Simulation summary

Q: What does DFT (r2SCAN) give for Gd2YMg3Pd2Au (space group Amm2)?
A: The bare plasma frequency ω_pl is 2.46 eV, the root-mean-square Fermi velocity is 2.69 ×10⁵ m/s, the λ × ρ_0 is 24.0 ×10⁻¹⁶ Ω m², the ω_p,min is 2.07 eV, the maximum plasma frequency is 2.86 eV and the resistivity–mean free path product along the best axis is 18.2 ×10⁻¹⁶ Ω m².

Task: estimate the r²SCAN+U+rVV10 result for WBr₂Cl₂ (space group C2/m).
Answer: average tungsten spin moment with its induced spin polarisation included 2 μB

Q: What does DFT (r2SCAN) give for Mg₃Co₂P₂ (space group Cmcm)?
A: The mean Bader atomic volume of magnesium is 5.9 Å³, the mean Bader atomic volume of cobalt is 17.8 Å³ and the mean Bader atomic volume of phosphorus is 23.9 Å³.

Task: estimate the DFT (r2SCAN) result for Rb₂TeOF₄ (space group Cmcm).
Answer: occupation n_2p per O atom 5.0, barycentre of the filled part of the O 2p band referenced to the valence band edge E_v -0.67 eV, occupation n_2p per F atom 5.7 and barycentre of the filled part of the F 2p band referenced to the valence band edge E_v -2.89 eV

Task: estimate the DFT (r2SCAN) result for Ra₂CdWO₆ (space group Fm3̄m).
Answer: cell volume per atom 15.1 Å³/atom

Q: What does DFT (r2SCAN) give for Ag₂BiS₃ (space group P1̄)?
A: The occupation n_4d per Ag atom is 9.7, the E_F-referenced center of mass of the occupied Ag 4d partial DOS is -3.68 eV, the occupation n_6s per Bi atom is 1.9, the E_F-referenced center of mass of the occupied Bi 6s partial DOS is -10.50 eV, the occupation n_6p per Bi atom is 2.2 and the occupation n_3p per S atom is 4.7.

Q: What does r²SCAN+rVV10 give for Tl₃InS₃ (space group P2₁/m)?
A: The occupation n_6s per Tl atom is 1.8, the barycentre of the filled part of the Tl 6s band referenced to the valence band edge E_v is -4.43 eV, the occupation n_6p per Tl atom is 1.1, the occupation n_5s per In atom is 0.9, the barycentre of the filled part of the In 5s band referenced to the valence band edge E_v is -5.92 eV and the occupation n_5p per In atom is 1.5.

Q: What does r²SCAN shifted to the HSE06 gap give for NbO₂F (niobium dioxyfluoride) (space group P2₁2₁2₁)?
A: The n(0) is 2.08, the optical permittivity ε_opt is 4.31, the n at 589 nm is 2.14, the birefringence in the long-wavelength limit is 0.072, the birefringence Δn at 589 nm is 0.082 and the Abbe number is 22.

Q: What does DFT (r2SCAN) give for VPdPt₁₄ (space group P4/mmm)?
A: The V–Pt nearest-neighbor distance is 2.72 Å, the shortest Pt–Pt bond length is 2.74 Å and the Pd–Pt nearest-neighbor distance is 2.76 Å.

Task: estimate the DFT (r2SCAN) result for YPd₄Au₃ (space group Pmma) (remark: metallic, and in good metals electrons carry most of the heat).
Answer: Pugh ratio (K/G) 3.69, longitudinal wave speed c_L 3.84 km s⁻¹, transverse speed of sound 1.71 km s⁻¹, average sound velocity 1.93 km s⁻¹, characteristic Debye temperature Θ 224 K and minimum lattice thermal conductivity 0.61 W/(m·K)

Task: estimate the DFT (r2SCAN) result for Sc5Ni2As (space group I4/mcm).
Answer: absorptive part of the interband relative permittivity at 0.5 eV 69, absorptive part of the interband relative permittivity at 0.75 eV 55, absorptive part of the interband relative permittivity at 1 eV 37, absorptive part of the interband relative permittivity at 1.25 eV 30, absorptive part of the interband relative permittivity at 1.5 eV 23 and absorptive part of the interband relative permittivity at 2 eV 14

Task: estimate the hybrid DFT (HSE06) result for Rb3PrTm2Te6 (space group C2/m) (remark: 4f levels left out).
Answer: calculated minimum direct band gap 2.59 eV